Simulation summary

Within r²SCAN, Mo2Re2S5Te3 (No. 156) is found to have a calculated VBM–CBM gap of 0.00 eV.
Ga2CS (No. 115) was studied in PET-OMat-S (machine-learned potential), where its GH equals 63.35 GPa, its E_VRH equals 156.4 GPa, its elastic tensor component C11 equals 218.1 GPa, its elastic tensor component C12 equals 17.55 GPa, its elastic tensor component C13 equals 61.47 GPa and its elastic tensor component C33 equals 166.2 GPa.
Ca3Y (No. 65) (6 GPa) was studied in r²SCAN, where its density of electronic states g(E) within roughly 0.2 eV on either side of the Fermi level equals 1.403 states/eV per atom and its mean magnitude of the group velocity on the Fermi surface equals 1.907 10⁵ m/s.
Within PET-OMat-S (machine-learned potential), Co4CuAl5 (No. 123) is found to have a cell volume per atom of 11.9 Å³/atom.
Mg4PdHg2 (R-3m) was studied in MACE-MPA-0 (machine-learned potential), where its bulk modulus B0 equals 47 GPa.
Within GGA-PBEsol, LuGaB2O6 (No. 148) ((0001) in-plane biaxial strain of +1.5%) is found to have a cell volume per atom of 10.0 Å³/atom.
C6H5N3OTe (No. 4) (6 GPa) was studied in rVV10, where its conduction-band effective mass equals 1.83 m0.
Nb2CrFe3 (No. 194) (+1.2% axial strain in the [0001] direction) was studied in GGA-PBEsol, where its density of electronic states g(E) within roughly 0.4 eV on either side of the Fermi level equals 1.351 states/eV per atom, its near-EF spin polarization equals -11.59 %, its maximum local spin moment equals 0.778 Bohr magnetons, its strain energy equals 1.607 meV atom⁻¹ and its stress along the uniaxial loading direction (positive for tension) equals 3.370 GPa.
Within GGA-PBEsol, CsInCdCl6 (No. 149) is found to have a calculated VBM–CBM gap of 3.64 eV.
Within HISS, Mn4Pt2CuAg (No. 21) is found to have a calculated VBM–CBM gap of 0.00 eV.
Ta2WMoSe8 (P-6m2) (+1.6% uniaxial strain along [11-20], other dimensions held) was studied in HSE06+D3(BJ), where its calculated VBM–CBM gap equals 0.00 eV.
Within sX-LDA, RbNaPb2Sb2 (P3m1) is found to have a calculated VBM–CBM gap of 0.15 eV.
Within HSE06, Hf2S2SeTe (No. 6) is found to have a calculated Eg (direct) of 0.640 eV and a mh* (harmonic average over directions) of 0.328 m0.
Ca6HfS8 (Fm-3m) (+3% uniaxial strain along [111]) was studied in GGA-PBEsol, where its mh* (harmonic average over directions) equals 0.603 m0, its strain energy equals 4.872 meV atom⁻¹ and its stress along the uniaxial loading direction (positive for tension) equals 2.337 GPa.
K2MgGeS4 (No. 121) was studied in BLYP+D3 (remark: without LO-TO splitting), where its maximum zone-center phonon frequency (no LO-TO splitting) equals 377 1/cm.
Within optPBE-vdW, MgSc2Se4 (No. 82) is found to have a wavenumber of the lowest-lying optical phonon at the Brillouin zone centre (negative if imaginary) of 65.27 1/cm.
AuSbO2 (R-3m) (on the lattice of InSbO2) was studied in r²SCAN, where its density of electronic states g(E) within roughly 0.2 eV on either side of the Fermi level equals 1.236 states/eV per atom and its mean magnitude of the group velocity on the Fermi surface equals 2.727 10⁵ m/s.
Within SevenNet-l3i5 (machine-learned potential), MnRu3Al2 (No. 123) (remark: not the ground state) is found to have a GH of 81.62 GPa, an E_VRH of 217.7 GPa, an elastic tensor component C11 of 292.3 GPa, an elastic tensor component C12 of 168.5 GPa, an elastic tensor component C13 of 169.9 GPa and an elastic tensor component C33 of 371.9 GPa.
C7H5Sb (No. 7) was studied in r2SCAN+D3(BJ), where its average nearest-neighbor distance at the 2-coordinate Sb site equals 2.046 Å.
Within PBEsol+SOC, DyFe3B2 (No. 191) (shear strain of +6.75% between the [11-20] and [0001] directions) is found to have a density of electronic states g(E) within roughly 0.2 eV on either side of the Fermi level of 1.476 states/eV per atom, a maximum local spin moment of 4.607 Bohr magnetons and a maximum absolute local orbital moment of 2.331 Bohr magnetons.
Mn2FeGaN (No. 123) was studied in PBEsol+SOC, where its magnetization M equals 1.36 Bohr magnetons per atom.
Within LDA, CSe2 (No. 136) (1 GPa) is found to have a cell volume per atom of 24.5 Å³/atom.
Within LDA, VAu3 (No. 221) (collinear uudd ordering) is found to have a magnetization M of 0.00 Bohr magnetons per atom.
HfZr2Mg3 (I4/mmm) (-1% biaxial strain in the (110) plane) was studied in r²SCAN, where its a-axis lattice constant equals 4.962 Å, its unit-cell parameter c equals 20.86 Å, its theoretical density equals 5.614 g/cm³, its mean NN distance equals 3.018 Å, its minimum distance from Mg to its nearest neighbors equals 3.014 Å and its maximum first-shell Mg–neighbour separation r_max equals 3.038 Å.